First-principles data

We ran ωB97X-D3(BJ) on the complex between the products Pt(CH₂CHCH₂)(CH₃CH₂O) and CH₃CHCH₂ of the gas-phase Pt(CH₂CHCH₂)₂ + CH₃CH₂OH protolysis (singlet) and found that its r_Pt–C (bond cleaved in the reaction) is 2.18 Å, its Pt-C Mayer bond order (bond broken by the reaction) is 1.07, its r_H–O (bond cleaved in the reaction) is 3.49 Å, its H-O Mayer bond order (bond broken by the reaction) is 0.00, its d(Pt–O) for the bond formed by the reaction is 2.00 Å and its Pt–O Mayer BO (bond made in the reaction) is 0.65. We ran DFT-r2SCAN on a Ga atom (bonded to 4 O; 3.85 Å from the defect) at an O vacancy (charge +2; the missing O was bonded to 4 Zn; nearest metals Zn at 2.4 Å, Zn at 2.8 Å, Zn at 3.0 Å, Zn at 3.1 Å and Ga at 3.6 Å) in amorphous In-Ga-Zn-O (In:Ga:Zn = 1:3:6) (remark: such values missed their lab check; a learned potential made the glass; includes a lasting rearrangement of the glass) and found that its ⁷¹Ga C_Q is 25.8 MHz and its quadrupolar asymmetry is 0.55. We ran r2SCAN+rVV10 on (Sr, Hf) co-substituted perovskite BaTiO₃ (6 Sr on Ba sites and 6 Hf on Ti sites per 8 formula units) (one quasi-random cell, stress-free, space group Cc) (remark: not checked against measurements) and found that its effective coordination number (ECN) of strontium is 9.7, its maximum deviation of strontium from its ideal crystallographic position is 0.15 Å, its average Hf bond length is 2.072 Å, its shortest Hf–ligand distance is 2.042 Å, its effective coordination number (ECN) of hafnium is 6 and its maximum deviation of hafnium from its ideal crystallographic position is 0.04 Å. When interstitial oxygen in amorphous indium gallium zinc oxide (In:Ga:Zn = 2:3:1) (at a site where it rests at charge 0 as a peroxide ion, with O bonded to Ga at 2.09 Å, In at 2.26 Å, In at 2.42 Å, and O bonded to In at 2.18 Å, In at 2.28 Å) is calculated with DFT-r2SCAN (remark: a learned potential made the glass; not checked against measurements, and a related check on crystals missed; the RPA puts such levels lower in energy; one site in one model; includes a lasting rearrangement of the glass), the (2−/0) CTL below the CBM is 1.01 eV. When a Se-on-O substitution (SeO) in orthorhombic perovskite PbZrO₃ (Pbam, No. 55) (on the 4f site with 2 Zr neighbours at a mean 2.05 Å) is calculated with DFT-HSE06 (remark: a lower state may be missing; a further charge may be stable), the highest stable defect charge state is 6 e. We ran PBEsol on HSE06 geometries on a Co-on-Hf substitution (CoHf) in hafnon (HfSiO₄) (charge -1, spin 2, about C2v symmetry, nucleus: Co with 6 O at 2.03 to 2.12 Å, part of the defect and with the most spin) (remark: transition-metal guests' couplings missed their lab check; the orbital term is left out, and may be large) and found that its ⁵⁹Co Fermi contact coupling constant is -130 MHz and its anisotropic ⁵⁹Co hyperfine parameter b (A∥ = a + 2b) is 41.3 MHz. When an unsaturated Ge bond with Ge_2Si back-bonds near the SiO₂/Si₀.₂₅Ge₀.₇₅(001) interface, Si₀.₂₅Ge₀.₇₅ being strain-free (0.5 Å into the Si0.25Ge0.75 from interface 2, total charge 0, reaction: Ge• + NH3 → Ge-NH2 + H) is calculated with r2SCAN + harmonic transition-state theory (remark: one path at one site in one model; the bonds that change differ from those named; the released atom ends up bonded, not free; only H's modes are counted; no tunnelling; not checked against measurements), the k_r,H/k_r,D at 125 °C is 2.2 and the k_r,H/k_r,D at 400 °C is 1.7. When an O atom (bonded to 1 In and 3 Zn; 3.80 Å from the defect) at interstitial H (charge -1; as a hydroxyl; nearest metals Ga at 2.3 Å, Zn at 2.6 Å, Ga at 2.6 Å, In at 2.8 Å and In at 2.8 Å) in amorphous In-Ga-Zn-O (In:Ga:Zn = 2:1:3) is calculated with DFT-r2SCAN (remark: such values missed their lab check; a learned potential made the glass; metals trap two of the electrons, and in HSE06 such forms are almost never as stable as charge +1; includes a lasting rearrangement of the glass; the sign means little, as η is near 1), the ¹⁷O quadrupolar coupling constant C_Q is 1.95 MHz and the quadrupolar asymmetry is 0.94. We ran DD-PBE0 on HSE06 geometries on the Zn–Mg complex (ZnGa–MgGa) in wurtzite GaN (P6₃mc, No. 186) (charge 0, spin 1, about Cs symmetry, nucleus: N with 2 Ga at 1.92 Å, 1 Zn at 2.08 Å and 1 Mg at 2.09 Å, with the most spin) (remark: probably depends on the cell's size) and found that its isotropic part of the nitrogen-14 hyperfine tensor is 8.44 MHz, its ¹⁴N anisotropic hyperfine constant b (A∥ = a + 2b) is 13.3 MHz, its ¹⁴N nuclear quadrupole coupling constant is 3.77 MHz and its Voronoi atomic spin population ρ is 0.593 electrons. We ran DFT-PBEsol on diffusion of the pair of substitutional W and a vacancy on Al sites along the coincidence interface of Al3Sc(111) with O-terminated α-quartz SiO2(0001) (matched at 3:4 surface cells, rotated by 30°, SiO2 strained by 1.7% and 1.7%) (remark: the same calculation in r2SCAN missed its lab check; an idealized interface; the defect's lowest form includes an antisite, and might come apart; a lower structure may exist) and found that its migration energy along [101̄] is 3.59 eV, its migration energy along [1̄21̄] is 3.59 eV, its lowest-direction migration energy relative to bulk is 1.37 eV and its migration barrier in the easiest direction minus the bulk's, plus the segregation energy is -0.98 eV. We ran ωB97M-V/C-PCM//B3LYP-D4 on water attack facilitated by H₃PO₄(aq) on the SiN_x model cluster SiF₃-NHSi(NH₂)₃ with rupture of the Si–N bond (3 further explicit waters, etchant at 1 mol/L, associative path) (remark: this method missed its lab check; the change with temperature is unreliable; ωB97M-V's Si-N barriers are far below those from measured etch rates) and found that its log10 of the Eyring rate constant per bond (s⁻¹) at 80 °C and 1 M etchant is 8.6 and its log10 of the Eyring rate constant per bond (s⁻¹) at 160 °C and 1 M etchant is 7.6. When heavily lead-doped Si₃Ge (P-4m2) with 12.5% germanium-site substitution (1.5×10²¹ cm⁻³) (ordered alloy, periodic array of neutral dopants, at the undoped r2SCAN lattice, no spin-orbit coupling) is calculated with TASK on r2SCAN geometries (remark: not checked against measurements), the energy of the conduction valley at 0.33 along Γ→Z above the CBM, undoped host is 0.254 eV and the doping-induced change in the energy of the conduction valley at 0.33 of the way along Γ→Z relative to the CBM is 0.111 eV. We ran TASK on r2SCAN geometries on Ge-doped InGaZnO₄ (R3m, 4% of Ga sites, 4.9×10²⁰ cm⁻³) (crystal with Ga and Zn in separate layers, periodic array of neutral dopants, at the undoped r2SCAN lattice, no spin-orbit coupling) (remark: the same calculation in HSE06 missed its lab check) and found that its c-axis optical effective mass of the undoped host at the same electron density in the rigid-band approximation is 0.376 m_0 and its m*_opt ⊥ c (undoped host, rigid bands, same n) is 0.366 m_0. When ZrO₂ (polar orthorhombic, No. 29) doped with Sr and Nb on 6.25% and 12.5% of the cation sites respectively (stress-free, one quasi-random Zr26Nb4Sr2O64 cell, single domain, axis 1 the long one and 3 along the polarization as counted from fluorite) is calculated with r2SCAN+rVV10 (remark: not checked against measurements), the piezo coefficient d33 is -0.9 pm/V, the piezo coefficient d31 is -5.5 pm/V, the piezo coefficient d32 is -4.8 pm/V, the piezo coefficient d15 is -2.4 pm/V, the piezo coefficient d24 is 14.0 pm/V and the effective d33,f of a film clamped by its substrate, along c is -3.94 pm/V. When substitutional N on the O site in amorphous Ga-Zn-O (Ga:Zn = 2:1) (at an O site originally bonded to Ga at 1.94 Å, Zn at 1.97 Å, Zn at 1.98 Å, Ga at 2.13 Å, Fermi level at the conduction band minimum, against ½N2 and ½O2) is calculated with HSE06 (relaxed in HSE06) (remark: a learned potential made the glass; not checked against measurements, and a related check on crystals missed; one site in one model; includes a lasting rearrangement of the glass), the energy of formation for charge state +1 is 6.11 eV. We ran DFT-r2SCAN on P at a vacancy trap on the N sublattice of HfN (Fm3̄m, No. 225) (P next to 6 Hf) (remark: rough, from a coarse k-mesh) and found that its defect relaxation volume is 12.0 Å3.